Computed values

r2SCAN+rVV10 run on MgPd5P4 (#14) finished: volume = 15.7 Å^3/atom
r2SCAN+rVV10 run on Ag3Ga2P3 (#1) finished: volume = 19.1 Å^3/atom
r2SCAN+U+rVV10 run on V2OCl4 (#12) finished: volume = 20.1 Å^3/atom
r2SCAN run on Cu2NiSiS4 (#42) finished: volume = 17.4 Å^3/atom
r2SCAN run on TiGe3N5 (#11) finished: volume = 13.0 Å^3/atom
r2SCAN+rVV10 run on Cu2Mo2Te5 (R-3) finished: volume = 26.6 Å^3/atom
LAK run on Ba4SiP4 (#218) finished: volume = 31.8 Å^3/atom
r2SCAN+rVV10 run on Sn2SbO6 (P42/mnm) finished: volume = 12.5 Å^3/atom